First-principles data

Ba2Zn [Amm2] by MS-B86bl → electronic density of states near the Fermi level (within about 0.2 eV) 0.981 states/eV per atom, ⟨vF⟩ 2.919 10⁵ m/s
MgHfZnGa [Pmmm], +2.25% biaxial strain in the (010) plane, other dimensions held by mBEEF → electronic density of states near the Fermi level (within about 0.2 eV) 0.343 states/eV per atom, ⟨vF⟩ 6.349 10⁵ m/s, E(ε) − E(0) 12.53 meV/atom, mean in-plane normal stress in the tension-positive convention 3.975 GPa